## elemental silicon (Si), N–Sb defect pair (Nᵢ–Sb(Si)), charge +1, spin 1/2, about Cs symmetry, nucleus: Si with 1 N at 1.77 Å and 3 Si at 2.33 to 2.44 Å, 3.04 Å from the atom with the most spin
PBEsol on HSE06 geometries results
remark: sensitive to the k-mesh
atomic spin population (Voronoi partitioning): 0.018 electrons

## monoclinic hafnium(IV) oxide in P2₁/c, vacancy–Ti defect pair (V(O)–Ti(Hf)), charge 0, spin 1, on the O site with 3 Hf at a mean 2.08 Å, about C1 symmetry, nucleus: Ti with 6 O at 2.04 to 2.26 Å, part of the defect and with the most spin
r2SCAN on HSE06 geometries results
atomic spin population (Voronoi partitioning): 1.270 electrons